Relaxed structures from a DFT study of an ordered monolayer of the amine C6H7N (R-NH2 → RNH2*, R = phenyl) on bare hexagonal La2O3(0001)

They can include metastable forms, forms that only their symmetry keeps from distorting, and reference structures, such as a clean host or a free molecule. Many lattices were held, and may come from another functional. Learned potentials proposed many of the starting structures, and made any amorphous part.

A slab (12 C, 14 H, 12 La, 2 N and 18 O atoms), relaxed in rev-vdW-DF2 with the first 15 atoms held:
58
Lattice="-5.893 -3.4023 0 0 -6.8046 0 0 0 36" pbc="T T F"
O -1.966 -5.671 1
O -3.93 -2.269 1
O -0.001 -2.269 1
La -3.93 -4.537 1.603
La -0.001 -4.537 1.603
La -1.965 -1.135 1.603
O -3.931 -6.804 3.106
O -0.002 -6.804 3.106
O -1.966 -3.402 3.106
La -1.969 -5.674 4.585
La -3.933 -2.271 4.585
La -0.005 -2.271 4.585
O -3.933 -4.539 5.241
O -0.004 -4.539 5.241
O -1.968 -1.137 5.241
O -1.978 -5.665 7.025
O -3.934 -2.279 7.015
O -5.885 -5.676 7.057
La -1.979 -7.934 7.689
La -0.002 -4.556 7.689
La -3.927 -4.523 7.697
O -3.897 -6.868 9.192
O -0.042 -6.788 9.161
O -1.963 -3.393 9.181
La -0.008 -2.27 10.591
La -1.959 -5.645 10.698
La -3.929 -9.037 10.76
O -3.963 -4.549 11.224
O -0.005 -4.508 11.304
O -1.911 -1.166 11.369
H -1.818 -7.004 12.977
H -4.438 -6.921 13.029
H -3.653 -3.881 13.113
H -2.387 -2.819 13.398
N -1.944 -6.1 13.483
N -3.38 -2.998 13.574
H -1.053 -5.794 13.883
C -4.241 -6.648 14.069
C -2.973 -6.194 14.455
H -5.649 -3.825 14.686
H -0.325 -3.809 14.707
C -3.7 -2.936 14.945
C -5.242 -6.829 15.024
C -4.951 -3.375 15.399
H -1.801 -2.087 15.539
C -2.749 -5.861 15.799
C -2.782 -2.432 15.879
H -1.77 -5.483 16.104
C -5.002 -6.548 16.369
C -3.753 -6.05 16.745
C -5.27 -3.322 16.753
H -5.783 -6.711 17.115
H -0.348 -0.294 17.088
C -3.107 -2.384 17.232
C -4.354 -2.824 17.682
H -3.554 -5.806 17.792
H -2.378 -1.984 17.943
H -4.606 -2.787 18.744

A slab (12 C, 14 H, 12 La, 2 N and 18 O atoms), relaxed in rev-vdW-DF2 with the first 15 atoms held:
58
Lattice="-5.893 -3.4023 0 0 -6.8046 0 0 0 36" pbc="T T F"
O -1.966 -5.671 1
O -3.93 -2.269 1
O -0.001 -2.269 1
La -3.93 -4.537 1.603
La -0.001 -4.537 1.603
La -1.965 -1.135 1.603
O -3.931 -6.804 3.106
O -0.002 -6.804 3.106
O -1.966 -3.402 3.106
La -1.969 -5.674 4.585
La -3.933 -2.271 4.585
La -0.005 -2.271 4.585
O -3.933 -4.539 5.241
O -0.004 -4.539 5.241
O -1.968 -1.137 5.241
O -1.969 -5.725 7.033
O -3.881 -2.244 7.045
O -0.055 -2.244 7.043
La -1.966 -7.932 7.742
La -3.93 -4.544 7.682
La -0.007 -4.544 7.681
O -4.16 -6.684 9.185
O -1.969 -3.665 9.226
O -5.674 -3.277 9.184
O -1.967 -7.931 10.698
La -5.837 -5.733 10.673
La -3.987 -2.317 10.662
La -1.957 -5.612 10.759
O -5.843 -7.94 11.493
O -3.981 -4.543 11.515
H -2.883 -3.741 12.954
H -2.004 -7.588 13.082
H -1.222 -3.748 13.152
N -2.079 -3.204 13.335
H -0.568 -6.845 13.37
N -1.584 -6.692 13.369
H -4.003 -5.786 13.993
H -4.281 -9.006 14.432
C -2.019 -6.29 14.673
C -2.237 -2.858 14.693
C -3.331 -5.844 14.858
C -3.461 -2.344 15.147
H -0.222 -3.391 15.255
H -0.124 -6.688 15.62
C -1.177 -2.981 15.6
C -1.143 -6.321 15.762
C -3.754 -5.44 16.123
H -4.773 -5.074 16.258
C -3.63 -8.806 16.486
H -4.588 -8.398 16.819
C -1.353 -2.635 16.938
C -1.576 -5.926 17.026
C -2.884 -5.485 17.214
C -2.58 -2.152 17.392
H -0.521 -2.758 17.638
H -0.882 -5.97 17.871
H -3.223 -5.16 18.2
H -2.712 -1.874 18.44

A slab (12 C, 14 H, 12 La, 2 N and 18 O atoms), relaxed in rev-vdW-DF2 with the first 15 atoms held:
58
Lattice="-5.893 -3.4023 0 0 -6.8046 0 0 0 36" pbc="T T F"
O -1.966 -5.671 1
O -3.93 -2.269 1
O -0.001 -2.269 1
La -3.93 -4.537 1.603
La -0.001 -4.537 1.603
La -1.965 -1.135 1.603
O -3.931 -6.804 3.106
O -0.002 -6.804 3.106
O -1.966 -3.402 3.106
La -1.969 -5.674 4.585
La -3.933 -2.271 4.585
La -0.005 -2.271 4.585
O -3.933 -4.539 5.241
O -0.004 -4.539 5.241
O -1.968 -1.137 5.241
O -3.978 -9.058 7.012
O -1.928 -5.63 7.058
O 0 -2.33 7.052
La -5.873 -7.956 7.738
La -1.982 -7.946 7.68
La -3.942 -4.522 7.685
O -3.721 -6.707 9.177
O -0.044 -0.239 9.162
O -2.202 -3.23 9.252
La -2.028 -5.701 10.604
La -0.016 -2.202 10.624
O -0.003 -4.541 10.708
La -3.863 -2.278 10.863
O -3.939 -4.58 11.428
O -1.883 -1.088 11.532
H -1.007 -4.291 12.806
H -5.801 -3.396 12.914
H -3.808 -5.755 13.067
H -2.797 -7.121 13.223
N -5.164 -9.584 13.439
N -3.591 -6.6 13.615
C -0.946 -4.459 13.886
H -4.514 -3.403 13.928
C -0.016 -5.387 14.368
H -2.443 -2.995 14.372
C -1.726 -3.718 14.771
C -3.637 -6.479 14.999
H -5.282 -5.073 14.994
H -2.04 -7.891 15.364
C -4.568 -5.622 15.615
C -5.725 -8.914 15.749
C -2.791 -7.243 15.823
H -4.979 -9.614 16.134
C -1.576 -3.877 16.149
C -0.613 -4.763 16.631
H -2.199 -3.307 16.841
C -4.638 -5.525 17.001
C -2.878 -7.152 17.21
H -5.38 -4.86 17.454
H -0.471 -4.884 17.707
H -2.202 -7.75 17.828
C -3.797 -6.29 17.814
H -3.86 -6.218 18.902

A slab (12 C, 14 H, 12 La, 2 N and 18 O atoms), relaxed in rev-vdW-DF2 with the first 15 atoms held:
58
Lattice="-5.893 -3.4023 0 0 -6.8046 0 0 0 36" pbc="T T F"
O -1.966 -5.671 1
O -3.93 -2.269 1
O -0.001 -2.269 1
La -3.93 -4.537 1.603
La -0.001 -4.537 1.603
La -1.965 -1.135 1.603
O -3.931 -6.804 3.106
O -0.002 -6.804 3.106
O -1.966 -3.402 3.106
La -1.969 -5.674 4.585
La -3.933 -2.271 4.585
La -0.005 -2.271 4.585
O -3.933 -4.539 5.241
O -0.004 -4.539 5.241
O -1.968 -1.137 5.241
O -3.939 -9.072 7.031
O -1.963 -5.671 7.013
O -0.005 -2.276 7.047
La -1.976 -7.929 7.69
La -3.919 -4.542 7.69
La -0.014 -4.548 7.693
O -3.904 -6.807 9.176
O -5.886 -3.42 9.182
O -2.002 -3.394 9.175
La -3.929 -9.071 10.649
La -0.011 -2.268 10.61
La -1.97 -5.682 10.817
O -5.858 -7.904 11.261
O -1.963 -1.186 11.331
O -3.972 -4.536 11.356
H -4.413 -4.073 13.141
H -3.743 -6.968 13.275
N -1.576 -5.442 13.521
H -0.625 -5.851 13.554
H -1.412 -4.435 13.647
H -0.797 -1.767 13.678
N -4.633 -3.513 13.99
C -3.474 -6.779 14.319
H -3.822 -2.982 14.307
C -2.377 -5.967 14.609
C -0.484 -1.637 14.723
C -5.311 -4.172 15.024
H -5.089 -7.962 15.113
C -4.223 -7.342 15.355
H -2.019 -2.933 15.498
C -1.19 -2.263 15.744
C -2.049 -5.711 15.947
H -1.182 -5.088 16.18
C -5.003 -3.929 16.373
H -4.178 -3.255 16.623
C -3.88 -7.107 16.684
C -2.791 -6.284 16.976
C -0.867 -2.038 17.085
C -5.722 -4.558 17.388
H -4.469 -7.552 17.49
H -1.433 -2.529 17.88
H -2.512 -6.089 18.015
H -5.459 -4.361 18.431

A slab (12 C, 14 H, 16 La, 2 N and 24 O atoms), relaxed in rev-vdW-DF2 with the first 20 atoms held:
68
Lattice="-7.8573 0 0 0 -6.8046 0 0 0 36" pbc="T T F"
O -5.894 -5.671 1
O -1.966 -5.671 1
O -3.93 -2.268 1
O -0.001 -2.268 1
La -3.93 -4.537 1.603
La -0.001 -4.537 1.603
La -5.894 -1.135 1.603
La -1.965 -1.135 1.603
O -5.895 -3.402 3.106
O -1.966 -3.402 3.106
O -3.931 0 3.106
O -0.002 0 3.106
La -5.898 -5.674 4.585
La -1.969 -5.674 4.585
La -3.933 -2.271 4.585
La -0.005 -2.271 4.585
O -3.933 -4.539 5.241
O -0.004 -4.539 5.241
O -5.897 -1.137 5.241
O -1.969 -1.137 5.241
O -5.9 -5.668 7.026
O -1.966 -5.675 7.028
O -3.934 -2.259 7.026
O -0.004 -2.284 7.037
La -0.004 -4.553 7.702
La -3.929 -4.532 7.691
La -5.903 -1.129 7.685
La -1.965 -1.137 7.687
O -3.956 -6.787 9.209
O -5.846 -3.388 9.175
O -1.997 -3.402 9.163
O -0.014 -0.037 9.163
La -3.956 -2.26 10.643
La -0.013 -2.274 10.643
La -5.852 -5.664 10.736
La -1.944 -5.684 10.724
O -7.841 -4.534 11.217
O -5.928 -1.173 11.335
O -1.978 -1.147 11.293
O -3.919 -4.491 11.378
H -1.965 -2.673 13.047
H -3.086 -4.876 13.103
H -6.725 -0.074 13.131
N -6.31 -6.017 13.502
N -2.265 -5.284 13.59
H -7.018 -5.306 13.706
C -1.441 -3.019 13.943
H -5.142 -1.545 14.012
H -2.54 -6.122 14.109
H -0.649 -1.062 14.332
C -1.541 -4.36 14.358
C -5.413 -6.275 14.555
C -0.693 -2.1 14.677
C -4.849 -0.75 14.706
H -5.457 -4.251 15.312
C -5.037 -5.253 15.441
C -0.871 -4.746 15.532
C -3.945 -1.001 15.74
C -0.034 -2.486 15.849
H -3.511 -1.999 15.842
H -0.948 -5.782 15.878
C -0.138 -3.815 16.27
H -7.305 -1.764 16.422
C -4.145 -5.518 16.479
C -3.595 -6.794 16.638
H -3.866 -4.712 17.163
H -7.492 -4.14 17.184
H -2.894 -0.192 17.451

A slab (12 C, 14 H, 16 La, 2 N and 24 O atoms), relaxed in rev-vdW-DF2 with the first 20 atoms held:
68
Lattice="-7.8573 0 0 0 -6.8046 0 0 0 36" pbc="T T F"
O -5.894 -5.671 1
O -1.966 -5.671 1
O -3.93 -2.268 1
O -0.001 -2.268 1
La -3.93 -4.537 1.603
La -0.001 -4.537 1.603
La -5.894 -1.135 1.603
La -1.965 -1.135 1.603
O -5.895 -3.402 3.106
O -1.966 -3.402 3.106
O -3.931 0 3.106
O -0.002 0 3.106
La -5.898 -5.674 4.585
La -1.969 -5.674 4.585
La -3.933 -2.271 4.585
La -0.005 -2.271 4.585
O -3.933 -4.539 5.241
O -0.004 -4.539 5.241
O -5.897 -1.137 5.241
O -1.969 -1.137 5.241
O -5.898 -5.689 7.031
O -1.968 -5.66 7.026
O -3.937 -2.262 7.027
O -0.003 -2.275 7.032
La -7.853 -4.544 7.689
La -3.942 -4.529 7.685
La -5.9 -1.15 7.702
La -1.966 -1.127 7.689
O -3.875 -6.78 9.178
O -5.901 -3.453 9.157
O -2.012 -3.383 9.215
O -0.03 -0.001 9.158
La -1.999 -5.657 10.642
La -5.906 -5.674 10.659
La -7.835 -2.277 10.721
La -3.878 -2.257 10.732
O -5.87 -1.136 11.208
O -0.019 -4.543 11.281
O -3.968 -4.573 11.355
O -1.949 -1.084 11.376
H -0.008 -6.085 12.998
H -4.674 -3.503 13.101
H -1.117 -1.481 13.098
N -4.294 -2.637 13.503
N -0.287 -1.883 13.573
H -5.021 -1.948 13.717
C -7.319 -6.419 13.885
H -3.102 -4.96 13.989
H -0.549 -2.719 14.102
H -6.524 -4.456 14.231
C -7.41 -0.95 14.318
C -6.557 -5.49 14.59
C -3.393 -2.894 14.551
C -2.815 -4.168 14.689
H -3.455 -0.877 15.326
C -3.028 -1.876 15.448
C -6.721 -1.32 15.487
C -1.906 -4.42 15.72
C -5.875 -5.86 15.754
H -1.459 -5.413 15.81
H -6.793 -2.349 15.851
C -5.973 -0.377 16.197
H -5.277 -5.13 16.305
C -2.133 -2.142 16.483
C -1.568 -3.413 16.629
H -5.455 -0.688 17.108
H -1.862 -1.34 17.175
H -0.864 -3.617 17.438

A slab (12 C, 14 H, 16 La, 2 N and 24 O atoms), relaxed in rev-vdW-DF2 with the first 20 atoms held:
68
Lattice="3.9286 6.8046 0 -3.9286 6.8046 0 0 0 36" pbc="T T F"
O -0.001 4.536 1
O -1.966 7.938 1
O 1.963 7.938 1
O -0.001 11.341 1
La -0.001 2.267 1.603
La -1.965 5.67 1.603
La 1.963 5.67 1.603
La -0.001 9.072 1.603
O 1.962 3.402 3.106
O -0.002 6.805 3.106
O 3.926 6.805 3.106
O 1.962 10.207 3.106
La -0.005 4.533 4.585
La -1.969 7.936 4.585
La 1.96 7.936 4.585
La -0.005 11.338 4.585
O -0.004 2.265 5.241
O -1.969 5.668 5.241
O 1.96 5.668 5.241
O -0.004 9.07 5.241
O -0.002 4.532 7.034
O -1.97 7.937 7.026
O 1.962 7.935 7.033
O -0.005 11.339 7.026
La -0.004 2.263 7.698
La -1.97 5.668 7.686
La 1.96 5.665 7.698
La -0.006 9.07 7.686
O -0.017 6.826 9.195
O -1.952 10.181 9.163
O 1.947 10.227 9.196
O 0.012 13.583 9.163
La -0.041 4.514 10.727
La -1.953 7.943 10.654
La 1.924 7.917 10.728
La 0.011 11.345 10.653
O 0.008 2.246 11.287
O 1.972 5.648 11.287
O -1.979 5.689 11.328
O -0.014 9.091 11.328
H -0.742 1.86 13.077
H 1.219 5.264 13.077
H -3.413 6.488 13.113
H -1.451 9.893 13.112
N 0.442 4.764 13.549
N 2.41 8.165 13.55
H -0.199 5.43 13.984
H 1.77 8.831 13.986
C -1.972 9.734 14.062
C -0.004 13.134 14.063
C 0.883 3.756 14.431
C 2.85 7.156 14.431
H -2.655 4.69 14.602
H -0.694 8.095 14.601
C -1.533 8.725 14.916
C 0.435 12.125 14.917
C 0.25 3.531 15.662
C 2.218 6.931 15.663
H -0.582 4.175 15.967
H 1.385 7.574 15.967
C -2.154 8.511 16.15
C -0.187 11.911 16.15
C 0.695 2.514 16.51
C 2.661 5.914 16.51
H -1.821 7.707 16.81
H 0.146 11.107 16.811
H 0.189 2.355 17.465
H 2.156 5.754 17.466

A slab (12 C, 14 H, 20 La, 2 N and 30 O atoms), relaxed in rev-vdW-DF2 with the first 25 atoms held:
78
Lattice="-9.8216 3.4023 0 0 -6.8046 0 0 0 36" pbc="T T F"
O -1.966 -5.671 1
O -7.859 -2.269 1
O -3.93 -2.269 1
O -0.001 -2.269 1
O -5.894 1.134 1
La -3.93 -4.537 1.603
La -0.001 -4.537 1.603
La -5.894 -1.135 1.603
La -1.965 -1.135 1.603
La -7.858 2.267 1.603
O -5.895 -3.402 3.106
O -1.966 -3.402 3.106
O -7.859 0 3.106
O -3.931 0 3.106
O -0.002 0 3.106
La -1.969 -5.674 4.585
La -7.862 -2.271 4.585
La -3.933 -2.271 4.585
La -0.005 -2.271 4.585
La -5.898 1.131 4.585
O -3.933 -4.539 5.241
O -0.004 -4.539 5.241
O -5.897 -1.137 5.241
O -1.968 -1.137 5.241
O -7.861 2.265 5.241
O -2.001 -5.654 6.997
O -7.86 -2.339 7.028
O -3.903 -2.256 6.984
O -9.81 1.149 7.09
O -5.911 1.149 7.118
La -0.002 -4.57 7.683
La -3.925 -4.488 7.687
La -5.893 -1.178 7.692
La -1.976 -1.1 7.688
La -7.87 2.257 7.757
O -0.231 -6.667 9.159
O -5.655 -3.26 9.175
O -7.872 -0.295 9.165
O -1.944 -3.378 9.253
O -3.94 -0.02 9.256
La -5.82 1.106 10.605
O -7.858 2.25 10.579
La -1.944 -5.686 10.714
La -0.067 -2.31 10.659
La -7.879 -2.202 10.696
La -3.96 -2.294 10.79
O -3.936 -4.571 11.375
O -0.023 -4.514 11.436
O -5.919 -1.117 11.436
O -1.921 -1.133 11.453
H -5.629 -0.193 13.096
H -2.547 -1.673 13.171
H -4.65 1.205 13.408
H -1.654 -4.03 13.511
H -5.554 -3.429 13.63
N -5.525 0.707 13.601
H -0.027 -6.42 13.719
C -6.544 -3.889 13.658
C -8.966 -3.658 13.712
C -7.686 -3.093 13.704
H -7.563 -2.008 13.74
H -8.065 -0.143 13.732
C -7.948 0.942 13.703
C -6.655 1.509 13.656
C -9.081 1.752 13.732
H -0.247 -2.118 13.808
N -3.355 -1.947 13.761
H -3.799 -1.127 14.181
C -2.309 -4.073 14.389
C -3.201 -3.016 14.655
H -1.546 -5.98 15.047
C -2.25 -5.17 15.252
C -4.009 -3.09 15.804
H -4.703 -2.27 16.02
C -3.071 -5.247 16.379
C -3.947 -4.194 16.651
H -3.018 0.693 17.043
H -4.592 -4.229 17.532

A slab (12 C, 14 H, 20 La, 2 N and 30 O atoms), relaxed in rev-vdW-DF2 with the first 25 atoms held:
78
Lattice="-9.8216 3.4023 0 0 -6.8046 0 0 0 36" pbc="T T F"
O -1.966 -5.671 1
O -7.859 -2.269 1
O -3.93 -2.269 1
O -0.001 -2.269 1
O -5.894 1.134 1
La -3.93 -4.537 1.603
La -0.001 -4.537 1.603
La -5.894 -1.135 1.603
La -1.965 -1.135 1.603
La -7.858 2.267 1.603
O -5.895 -3.402 3.106
O -1.966 -3.402 3.106
O -7.859 0 3.106
O -3.931 0 3.106
O -0.002 0 3.106
La -1.969 -5.674 4.585
La -7.862 -2.271 4.585
La -3.933 -2.271 4.585
La -0.005 -2.271 4.585
La -5.898 1.131 4.585
O -3.933 -4.539 5.241
O -0.004 -4.539 5.241
O -5.897 -1.137 5.241
O -1.968 -1.137 5.241
O -7.861 2.265 5.241
O -1.993 -5.67 7.022
O -7.867 -2.289 7.008
O -3.917 -2.284 7.016
O -9.806 1.148 7.048
O -5.901 1.147 7.066
La -3.931 -4.527 7.703
La -0.013 -4.55 7.688
La -5.895 -1.157 7.683
La -1.968 -1.131 7.69
La -7.858 2.286 7.7
O -5.877 -3.3 9.148
O -0.07 -6.726 9.171
O -1.897 -3.4 9.18
O -7.861 -0.123 9.207
O -3.945 -0.09 9.202
La -1.962 -5.702 10.721
La -3.951 -2.262 10.691
La -0.018 -2.292 10.658
La -7.85 -2.238 10.696
La -5.902 1.104 10.678
O -7.88 2.271 11.117
O -3.938 -4.547 11.189
O -1.952 -1.159 11.339
O -5.887 -1.164 11.441
O -9.801 -1.11 11.443
H -0.837 -4.851 13.072
H -2.079 -2.703 13.108
H -5.71 0.123 13.446
N -5.872 1.135 13.435
N -1.628 -5.302 13.58
H -5.029 1.665 13.672
H -1.351 -6.174 14.031
C -2.631 -3.119 13.957
H -7.926 -0.424 14.081
C -7.046 1.55 14.082
H -6.449 -3.179 14.187
C -2.455 -4.466 14.332
C -8.069 0.628 14.35
C -7.241 -3.902 14.406
H -3.583 -1.24 14.369
C -3.476 -2.284 14.684
C -8.427 -3.492 15.014
C -9.254 1.047 14.954
H -0.213 -3.085 15.177
H -8.556 -2.44 15.285
C -9.44 2.39 15.295
C -3.161 -4.944 15.453
C -4.171 -2.761 15.801
H -0.534 -0.701 15.804
H -3.033 0.82 15.767
C -4.005 -4.097 16.176
H -4.834 -2.106 16.369
H -4.539 -4.49 17.044

A slab (12 C, 14 H, 20 La, 2 N and 30 O atoms), relaxed in rev-vdW-DF2 with the first 25 atoms held:
78
Lattice="-9.8216 3.4023 0 0 -6.8046 0 0 0 36" pbc="T T F"
O -1.966 -5.671 1
O -7.859 -2.269 1
O -3.93 -2.269 1
O -0.001 -2.269 1
O -5.894 1.134 1
La -3.93 -4.537 1.603
La -0.001 -4.537 1.603
La -5.894 -1.135 1.603
La -1.965 -1.135 1.603
La -7.858 2.267 1.603
O -5.895 -3.402 3.106
O -1.966 -3.402 3.106
O -7.859 0 3.106
O -3.931 0 3.106
O -0.002 0 3.106
La -1.969 -5.674 4.585
La -7.862 -2.271 4.585
La -3.933 -2.271 4.585
La -0.005 -2.271 4.585
La -5.898 1.131 4.585
O -3.933 -4.539 5.241
O -0.004 -4.539 5.241
O -5.897 -1.137 5.241
O -1.968 -1.137 5.241
O -7.861 2.265 5.241
O -2.004 -5.665 6.995
O -7.862 -2.326 7.009
O -3.892 -2.263 6.999
O -5.922 1.148 7.11
O -9.802 1.156 7.101
La -0.009 -4.572 7.688
La -3.932 -4.508 7.686
La -5.896 -1.18 7.681
La -1.963 -1.1 7.691
La -7.863 2.288 7.758
O -5.713 -3.26 9.133
O -0.183 -6.64 9.155
O -1.906 -3.431 9.24
O -7.872 -0.314 9.219
O -3.977 -0.034 9.233
La -5.842 1.061 10.612
O -7.86 2.235 10.633
La -1.954 -5.693 10.743
La -3.95 -2.294 10.703
La -0.051 -2.338 10.656
La -7.866 -2.222 10.732
O -3.956 -4.552 11.302
O -1.94 -1.158 11.325
O -0.015 -4.535 11.521
O -5.874 -1.156 11.459
H -2.079 -2.484 13.098
H -5.266 -0.084 13.189
H -4.489 1.468 13.18
H -1.012 -4.739 13.253
N -5.255 0.884 13.535
C -6.658 -3.929 13.733
H -5.777 -3.281 13.731
H -7.51 -0.427 13.715
C -7.644 0.655 13.733
C -6.496 1.472 13.668
N -1.82 -5.071 13.812
C -7.939 -3.385 13.821
C -8.913 1.214 13.827
C -9.076 2.602 13.842
H -8.06 -2.301 13.903
H -0.256 -0.38 13.898
H -9.783 0.56 13.913
C -2.631 -2.779 13.997
H -3.414 -0.795 14.255
H -1.58 -5.87 14.397
C -2.557 -4.09 14.494
C -3.393 -1.812 14.653
C -3.281 -4.408 15.656
C -4.117 -2.133 15.805
H -3.244 -5.428 16.052
C -4.053 -3.44 16.297
H -4.722 -1.375 16.309
H -4.612 -3.714 17.194

A slab (12 C, 14 H, 20 La, 2 N and 30 O atoms), relaxed in rev-vdW-DF2 with the first 25 atoms held:
78
Lattice="-9.8216 3.4023 0 0 -6.8046 0 0 0 36" pbc="T T F"
O -1.966 -5.671 1
O -7.859 -2.269 1
O -3.93 -2.269 1
O -0.001 -2.269 1
O -5.894 1.134 1
La -3.93 -4.537 1.603
La -0.001 -4.537 1.603
La -5.894 -1.135 1.603
La -1.965 -1.135 1.603
La -7.858 2.267 1.603
O -5.895 -3.402 3.106
O -1.966 -3.402 3.106
O -7.859 0 3.106
O -3.931 0 3.106
O -0.002 0 3.106
La -1.969 -5.674 4.585
La -7.862 -2.271 4.585
La -3.933 -2.271 4.585
La -0.005 -2.271 4.585
La -5.898 1.131 4.585
O -3.933 -4.539 5.241
O -0.004 -4.539 5.241
O -5.897 -1.137 5.241
O -1.968 -1.137 5.241
O -7.861 2.265 5.241
O -1.993 -5.668 7.019
O -7.868 -2.291 7.01
O -3.917 -2.281 7.014
O -9.806 1.145 7.051
O -5.9 1.148 7.067
La -0.014 -4.552 7.688
La -3.929 -4.525 7.701
La -5.896 -1.156 7.684
La -1.967 -1.129 7.689
La -7.859 2.284 7.703
O -0.079 -6.736 9.167
O -1.908 -3.401 9.183
O -5.87 -3.301 9.151
O -7.857 -0.128 9.201
O -3.937 -0.084 9.208
La -1.968 -5.705 10.725
La -3.95 -2.265 10.691
La -0.023 -2.291 10.655
La -7.849 -2.237 10.691
La -5.9 1.106 10.677
O -7.88 2.269 11.109
O -3.939 -4.547 11.204
O -1.953 -1.164 11.349
O -5.89 -1.163 11.439
O -9.799 -1.111 11.431
H -0.835 -4.834 13.065
H -2.1 -2.691 13.14
H -5.705 0.112 13.438
N -5.87 1.124 13.433
N -1.618 -5.295 13.574
H -5.028 1.655 13.67
H -1.331 -6.17 14.014
C -2.644 -3.127 13.985
H -7.922 -0.44 14.077
C -7.045 1.535 14.081
H -6.449 -3.194 14.194
C -2.451 -4.477 14.34
C -8.067 0.611 14.346
C -7.242 -3.918 14.408
H -3.619 -1.267 14.43
C -3.497 -2.313 14.728
C -9.254 1.028 14.948
C -8.43 -3.51 15.013
H -0.212 -3.105 15.169
H -8.56 -2.459 15.287
C -9.443 2.37 15.29
C -3.146 -4.979 15.456
C -4.182 -2.816 15.84
H -0.539 -0.722 15.797
H -3.004 0.781 15.753
C -3.998 -4.154 16.194
H -4.852 -2.177 16.419
H -4.524 -4.567 17.058

A slab (12 C, 14 H, 20 La, 2 N and 30 O atoms), relaxed in rev-vdW-DF2 with the first 25 atoms held:
78
Lattice="-9.8216 3.4023 0 0 -6.8046 0 0 0 36" pbc="T T F"
O -1.966 -5.671 1
O -7.859 -2.269 1
O -3.93 -2.269 1
O -0.001 -2.269 1
O -5.894 1.134 1
La -3.93 -4.537 1.603
La -0.001 -4.537 1.603
La -5.894 -1.135 1.603
La -1.965 -1.135 1.603
La -7.858 2.267 1.603
O -5.895 -3.402 3.106
O -1.966 -3.402 3.106
O -7.859 0 3.106
O -3.931 0 3.106
O -0.002 0 3.106
La -1.969 -5.674 4.585
La -7.862 -2.271 4.585
La -3.933 -2.271 4.585
La -0.005 -2.271 4.585
La -5.898 1.131 4.585
O -3.933 -4.539 5.241
O -0.004 -4.539 5.241
O -5.897 -1.137 5.241
O -1.968 -1.137 5.241
O -7.861 2.265 5.241
O -1.976 -5.672 7.032
O -7.864 -2.285 7.015
O -3.918 -2.264 7.019
O -5.907 1.148 7.03
O -9.819 1.121 7.054
La -3.942 -4.526 7.683
La -9.819 -1.16 7.698
La -5.899 -1.137 7.685
La -1.961 -1.131 7.692
La -7.866 2.273 7.704
O -0.019 -6.79 9.138
O -2 -3.412 9.2
O -5.857 -3.345 9.177
O -7.79 -0.085 9.194
O -3.99 0.009 9.189
La -1.989 -5.645 10.679
La -7.859 -2.264 10.717
La -3.926 -2.272 10.682
La -0.029 -2.275 10.685
La -5.887 1.101 10.679
O -7.855 2.254 11.194
O -0.007 -4.564 11.279
O -3.957 -4.532 11.342
O -1.988 -1.092 11.27
O -5.845 -1.137 11.456
H -6.398 -1.918 13.11
H -5.479 -4.234 13.211
N -0.047 -2.118 13.411
H -0.134 -1.105 13.52
N -7.207 -2.234 13.68
H -8.926 1.012 13.703
C -6.225 -4.443 13.989
C -1.067 -2.824 14.089
H -9.794 -1.279 14.091
H -2.435 -1.152 14.126
H -7.612 -1.456 14.201
H -5.511 0.36 14.306
C -0.89 -4.179 14.404
C -7.125 -3.435 14.385
C -2.283 -2.198 14.407
C -6.227 1.123 14.628
C -1.891 -4.878 15.081
C -3.282 -2.91 15.071
H -1.73 -5.927 15.347
H -4.223 -2.411 15.323
C -3.089 -4.248 15.425
C -7.987 -3.692 15.469
C -7.11 0.86 15.683
H -8.676 -2.91 15.806
H -3.87 -4.795 15.955
C -7.974 1.874 16.11
H -7.093 -0.104 16.199
H -8.656 1.696 16.946
